First-principles data

formula  case  functional  remark  EB(Hf 4f7/2) − EB(substrate Hf 4f7/2) [eV]
fluorine-terminated m-HfO2(001) with a bridging F density of 7.6 nm⁻²  surface Hf atom (bonded to 4 O and 2 F, and to N of the adsorbate; 1.0 Å below the adsorbate-free surface's top heavy atom) beside intact adsorbed aniline, adsorbed at a surface density of 0.95 × 10¹⁴ per cm²  HSE06 ΔSCF on r2SCAN+rVV10 geometries  its lab check passed, but had no case like this; one of several forms of this termination; the surface is metastable, as it has a lower form; less sure for a transition metal in a compound  -0.04